First-principles data

With PET-OMAD-S (machine-learned potential), we obtain for In7PAs2Sb4 in R3m a lowest optical phonon frequency at Γ (imaginary shown as negative) of 20.69 cm-1.